At the DFT-r2SCAN level, Hf$_3$Cu$_4$ (space group I4/mmm) shows a net spin magnetisation including spin-orbit coupling of 0.31 μB per formula unit.
At the DFT-r2SCAN level, AgCrTiS$_4$ (space group P2/m) shows an average Bader charge of Ag of 0.55 e, an average Bader charge of Cr of 1.39 e, an average Bader charge of Ti of 1.86 e and an average Bader charge of S of -0.95 e.
According to DFT-r2SCAN, BaNiZr$_2$N$_4$ (space group Cmcm) has an enthalpy of formation of -1.3 eV per atom.
At the r2SCAN + spin-orbit coupling level, MnPd3Au2 (space group Cmmm) shows a magneto-crystalline anisotropy energy density K$_{MCA}$ of 0.67 MJ/m³, a magnetocrystalline anisotropy energy of 0.40 meV per magnetic atom, a μ₀H_a of 2.8 T, a magnetic hardness parameter √(K/(μ₀M_s²)) of 1.54, an upper limit of the energy product of 71 kJ/m³ and a spin magnetization of 0.60 T.
According to DFT-r2SCAN, CaCu$_3$Zn$_2$ (space group Cmcm) has a R at λ = 450 nm of 66 %, a R at λ = 550 nm of 72 %, a R at λ = 633 nm of 75 % and a R at λ = 650 nm of 75 %.
At the DFT-r2SCAN level, NiPdPtGa (space group F-43m) shows a bare plasma frequency ω$_{pl}$ of 3.91 eV, an rms electron group velocity at E$_F$ of 3.64 ×10⁵ m/s and a resistivity–mean free path product (ρλ) of 12.9 ×10⁻¹⁶ Ω m².
According to DFT-r2SCAN, Mn$_2$Pt$_8$P (space group P4/mmm) has a N(E$_F$) of 0.57 per eV per atom.
According to DFT-r2SCAN, CsLiMnS$_2$ (space group I-4m2) has an energy above the ground-state hull of 0.0 meV atom⁻¹, a cohesion energy of 3.70 eV per atom and a theoretical density of 3.58 g cm⁻³.
At the r2SCAN shifted to the HSE06 gap + spin-orbit coupling level, BaSrHgSb$_2$ (space group Cmc2$_1$) shows a theoretical E$_{onset}$ − E$_g$ of 0.16 eV, a photon energy hν at the 10 per micron onset of direct absorption of 1.74 eV, a 589 nm absorption coefficient due to k-conserving transitions of 22 per μm and a photovoltaic efficiency limit of a 0.5 μm film from direct optical transitions of 11.7 %.
According to DFT-r2SCAN, ThPu$_4$H$_{10}$ (space group I4/mmm) has an enthalpy of formation of -0.6 eV per atom.
According to r2SCAN+rVV10, C$_4$H$_4$N$_4$O (space group P2$_1$/c) has a C–H nearest-neighbor distance of 1.09 Å, a C–N nearest-neighbor distance of 1.15 Å, an O–N nearest-neighbor distance of 1.23 Å and a closest N–N contact distance of 1.32 Å.
According to DFT-r2SCAN, CoPdGe$_4$ (space group R-3m) has a Fermi-level DOS projected onto Co 3d orbitals (per eV per Co atom) of 0.47, a Fermi-level DOS projected onto Pd 4d orbitals (per eV per Pd atom) of 0.16, a Fermi-level DOS projected onto Ge 4s orbitals (per eV per Ge atom) of 0.072 and a Fermi-level DOS projected onto Ge 4p orbitals (per eV per Ge atom) of 0.21.
At the DFT-r2SCAN level, Ag2In2Ga (space group C2/m) (remark: elastically unstable) shows a stiffness coefficient c$_{46}$ of -11.2 GPa.
At the DFT-r2SCAN level, La$_2$PdPtCu (space group P2$_1$/m) shows an electric field gradient V$_{zz}$ at Pd of 13.0 ×10²¹ V/m², a palladium electric field gradient (EFG) asymmetry parameter of 0.88, a magnitude of C$_Q$(Pd) of 208 MHz, a highest-frequency Pd NQR line of 56.1 MHz, an electric field gradient V$_{zz}$ at Cu of 1.47 ×10²¹ V/m² and a copper electric field gradient (EFG) asymmetry parameter of 0.37.
At the r2SCAN+U level, SrLa3Mn4O12 (space group Im-3m) shows a R at λ = 450 nm of 5 %, a R at λ = 550 nm of 18 %, a R at λ = 633 nm of 23 % and a R at λ = 650 nm of 24 %.
According to r2SCAN+rVV10, C28H24Co2N6O12 (space group P-1) has a theoretical smallest valence-to-conduction band separation at the same k-point of 2.07 eV.